| formula | space group | theory | result |
|---|---|---|---|
| Ce7O12 | R-3 | r2SCAN+U | bulk modulus B 146 GPa |
| Sc6P2Se3S | C2/m, monoclinic | r2SCAN | nearest-neighbour Sc–P distance 2.57 angstrom; nearest-neighbour Sc–S distance 2.61 angstrom; nearest-neighbour Sc–Se distance 2.77 angstrom |
| C14H18CoN12O8 | P-1, triclinic | r2SCAN+rVV10 | effective electron mass at 13° to the [01−1] direction 9.2 m₀; effective electron mass at 9° to the [011] direction 27 m₀ |
| La4Zn3Si | P4/mmm, tetragonal | r2SCAN | absorptive part of the interband relative permittivity at 3 eV 11; absorptive part of the interband relative permittivity at 5 eV 5.5 |